DFT results

Task: estimate the r2SCAN meta-GGA result for CsAlMo2O8 (space group P-3m1, #164).
Answer: mean Bader charge (Cs) 0.91 e, mean Bader charge (Al) 2.62 e, mean Bader charge (Mo) 2.75 e and mean Bader charge (O) -1.13 e

Task: estimate the r2SCAN meta-GGA result for La3Ni6Zn2 (space group Im-3m, #229).
Answer: mean Bader charge (La) 1.09 e, mean Bader charge (Ni) -0.48 e and mean Bader charge (Zn) -0.18 e

Task: estimate the r2SCAN meta-GGA result for Sr2Ni3CuGe4 (space group P-4m2).
Answer: mean Bader charge (Sr) 1.36 e, mean Bader charge (Ni) -0.39 e, mean Bader charge (Cu) -0.17 e and mean Bader charge (Ge) -0.34 e

Task: estimate the r²SCAN+rVV10 result for Y8GeAs3Te3 (space group R-3m).
Answer: mean Bader charge (Y) 1.61 e, mean Bader charge (Ge) -2.12 e, mean Bader charge (As) -2.05 e and mean Bader charge (Te) -1.53 e

Task: estimate the r2SCAN meta-GGA result for Ba7Tl3O2 (space group Cmmm, #65).
Answer: mean Bader charge (Ba) 1.13 e, mean Bader charge (Tl) -1.64 e and mean Bader charge (O) -1.49 e

Q: What does r²SCAN+U give for PbMnCr2O8 (space group C2/m, #12)?
A: The mean Bader charge (Pb) is 1.58 e, the mean Bader charge (Mn) is 1.70 e, the mean Bader charge (Cr) is 2.19 e and the mean Bader charge (O) is -0.96 e.

Q: What does r2SCAN meta-GGA give for La4Pd12Ga (space group Im-3m, #229)?
A: The mean Bader charge (La) is 1.55 e, the mean Bader charge (Pd) is -0.55 e and the mean Bader charge (Ga) is 0.36 e.

Task: estimate the r2SCAN meta-GGA result for MgSc6S8 (space group Fm-3m).
Answer: mean Bader charge (Mg) 1.70 e, mean Bader charge (Sc) 1.72 e and mean Bader charge (S) -1.50 e